DFT results

At the transition-state theory on HSE06-D3(BJ)//r2SCAN+rVV10 level, the reaction RuO4 → RuO3(H)* + O(H)* (in which its Ru-O bond parts, with what it took from the surface in brackets) on SiC (4H polytype, (0001) surface, one H bound to each top Si) (0.98 nm² cell, gas at 10 Pa) (remark: r2SCAN+rVV10 missed its lab check on sticking probabilities; a structure isn't fully relaxed; on the hexagonally stacked one of this polytype's two terraces) shows a common logarithm of the net per-site reaction rate in s⁻¹ at 150 °C, competition from other reactions ignored of -9.4, a common logarithm of the net per-site reaction rate in s⁻¹ at 250 °C, competition from other reactions ignored of -5.3, a common logarithm of the net per-site reaction rate in s⁻¹ at 350 °C, competition from other reactions ignored of -2.5 and a common logarithm of the net per-site reaction rate in s⁻¹ at 450 °C, competition from other reactions ignored of -0.5.

According to transition-state theory on rev-vdW-DF2//r2SCAN+rVV10, the reaction Ru(chd)(CO)2* + H2 → RuH(CO)2(chd·H)* (and then RuC8H10O2 leaves to the gas) on β-Si3N4(0001) with 6.0 OH and 6.0 NH per nm², carrying the product of Ru(chd)(CO)3 → Ru(chd)(CO)2* + CO (1.50 nm² cell, gas at 10 Pa) (remark: not checked against measurements; a higher saddle may lie on the way; a lower path may exist; an unconfirmed saddle; an upper limit; the adsorbed and transition states count from slightly different forms of the surface; the reference surface relaxed to a lower form; the saddle may be that of another motion; the slab has a lower form; with estimated vibrations) has a common logarithm of the net per-site reaction rate in s⁻¹ at 150 °C, competition from other reactions ignored of -8.4, a common logarithm of the net per-site reaction rate in s⁻¹ at 250 °C, competition from other reactions ignored of -6.2, a common logarithm of the net per-site reaction rate in s⁻¹ at 350 °C, competition from other reactions ignored of -4.7 and a common logarithm of the net per-site reaction rate in s⁻¹ at 450 °C, competition from other reactions ignored of -3.6.

According to transition-state theory on optB88-vdW//r2SCAN+rVV10, tricarbonyl(2,3-dimethylbutadiene)ruthenium adsorbed on bare TaN(100) (cubic, distorted) (1.54 nm² cell) (remark: not checked against measurements; a structure isn't fully relaxed; includes a rearrangement of the surface; its electronic state is in doubt; the adsorbed molecule has a nearly broken bond; the ideal slab's distortion is peculiar to this cell) has an Arrhenius activation energy of molecular desorption at 250 °C of 3.02 eV, a log10 k_des (k_des in s⁻¹) for desorption of the intact molecule at 150 °C of -15.1, a log10 k_des (k_des in s⁻¹) for desorption of the intact molecule at 250 °C of -8.2, a log10 k_des (k_des in s⁻¹) for desorption of the intact molecule at 350 °C of -3.5 and a log10 k_des (k_des in s⁻¹) for desorption of the intact molecule at 450 °C of -0.2.

At the r2SCAN+rVV10 level, the reaction Ir(MeCp)(chd) → Ir(MeCp)* + chd* (Ir(MeCp)(chd) = (1,3-cyclohexadiene)(methylcyclopentadienyl)iridium) on clean (111) facet of Cu (0.88 nm² cell) (remark: this method missed its lab check on barriers) shows an activation barrier from the adsorbed state of 0.99 eV and a ΔE_TS (vs. separated reactants) of 0.08 eV.

According to RPBE//r2SCAN+rVV10, an inhibitor layer of 2,2,6,6-tetramethyl-3,5-heptanedione (enol) (bound by Hthd → C11H19O2* + ½ H2) on bare (100) face of TiN (1.78 nm² cell) (remark: r2SCAN+rVV10 missed its lab check on layers' densities and losses) has a stepwise reaction energy per added molecule for a coverage increase from 0 to 0.6 molecules/nm² of -0.73 eV.

According to transition-state theory on rev-vdW-DF2//r2SCAN+rVV10, the reaction MoCl5 → MoCl4* + Cl* at a full inhibitor layer of phenol (bound by phenol → C6H5O* + ½ H2; 2.7 per nm²) on clean (110) facet of W (1.48 nm² cell, gas at 10 Pa) (remark: not checked against measurements; a higher saddle may lie on the way; other bonds change too; the inhibitors move aside, over an unknown barrier; the product can fall back, so it assumes a further step that takes 1 s; with estimated vibrations) has a common logarithm of the net per-site reaction rate in s⁻¹ at 250 °C, competition from other reactions ignored of 0.4, a common logarithm of the net per-site reaction rate in s⁻¹ at 400 °C, competition from other reactions ignored of -1.8 and a common logarithm of the net per-site reaction rate in s⁻¹ at 550 °C, competition from other reactions ignored of -4.0.

According to transition-state theory on HSE06-D3(BJ)//r2SCAN+rVV10, the reaction HfCl4 → HfCl3* + Cl* at a full inhibitor layer of butanethiol (bound by BuSH + OH* → C4H9S* + H2O; 5.5 per nm²) on wurtzite-phase ZnO(0001) hydroxylated to a coverage of 5.6 bridge-bonded OH per nm² (1.44 nm² cell, gas at 10 Pa) (remark: not checked against measurements; a higher saddle may lie on the way; an unconfirmed saddle; other bonds change too; the polar slab has an unscreened field; with estimated vibrations) has a log10 of the forward rate constant from the adsorbed state (s⁻¹) at 250 °C of -8.8.

At the optB88-vdW//r2SCAN+rVV10 level, the reaction Ru(EtCp)2 → C14H17Ru* + H* (by C-H scission; Ru(EtCp)2 = bis(ethylcyclopentadienyl)ruthenium) at a full inhibitor layer of aniline (bound by aniline → C6H6N* + H*; 2.7 per nm²), less one molecule per cell, on bare (010) surface plane of NiSi (Pnma indexing, shortest cell edge along b) (1.13 nm² cell) (remark: not checked against measurements; crowded by its periodic images; the slab has a lower form) shows an activation barrier from the adsorbed state of 1.40 eV.

At the r2SCAN+rVV10 level, the reaction RuEt(CO)2* + H2 → RuH(CO)2* + C2H6 on amorphous HfO2 with 6.7 OH per nm², carrying the product of O-H* + RuCpEt(CO)2 → O-RuEt(CO)2* + CpH (1.19 nm² cell) (remark: one patch of a glass that a learned potential made; the precursor's own reaction is doubtful) shows a d_TS(H–C) of the bond formed in the reaction of 1.72 angstrom, a d_TS(Ru–H) of the bond formed in the reaction of 1.64 angstrom, a transition-state distance of the cleaved H-H bond of 1.11 angstrom, a Ru–C separation at the saddle point for the bond that breaks of 2.24 angstrom, a lower limit of the transition-state imaginary frequency of 854 cm⁻¹ and a zero-point correction to the TS energy referenced to the separated reactants of 0.10 eV.

According to optB88-vdW//r2SCAN+rVV10, MoO2Cl2 adsorbed on a full inhibitor layer of trimethoxy(phenyl)silane (bound by SiPh(OMe)3 + H* → SiC8H11O2* + CH4O; 1.8 per nm²) on amorphous Al₂O₃ with 7.2×10¹⁴ OH/cm² (1.11 nm² cell) (remark: not checked against measurements; one patch of a glass that a learned potential made; the slab has a lower form) has a molecular adsorption energy (negative if bound) of -0.82 eV.

At the transition-state theory on optB88-vdW//r2SCAN+rVV10 level, the reaction HfCl4 → HfCl3* + Cl* (opening one of the surface's Si-Si bonds) on Si₀.₅Ge₀.₅(100) surface with each dimer's Si bearing OH and its Ge bearing H, on alternate sides of the dimer row (1.22 nm² cell, gas at 10 Pa) (remark: r2SCAN+rVV10 missed its lab check on sticking probabilities; a lower path may exist; one random arrangement of the alloy; with estimated vibrations) shows a log10 of the forward rate constant from the adsorbed state (s⁻¹) at 250 °C of -11.5.

According to transition-state theory on r2SCAN+rVV10, the reaction N-H* + MoO2Cl2 → N-MoO2Cl* + HCl at a full inhibitor layer of butanethiol (bound by BuSH + NH2* → C4H9S* + NH3; 3.4 per nm²), less one molecule per cell, on Si(100)-(2×1), with one NH2 and one H on each dimer, and every NH2 on the same side of the row (1.18 nm² cell, gas at 10 Pa) (remark: not checked against measurements; an unconfirmed saddle; with estimated vibrations) has an Arrhenius activation energy of the reaction from the adsorbed state at 400 °C of 1.36 eV, a log₁₀ of the Arrhenius prefactor for the surface reaction starting from the adsorbed state, in s⁻¹, at 400 °C of 13.2, a log10 of the forward rate constant from the adsorbed state (s⁻¹) at 400 °C of 3.0 and a log10 of the reactive uptake coefficient at 400 °C of -6.2.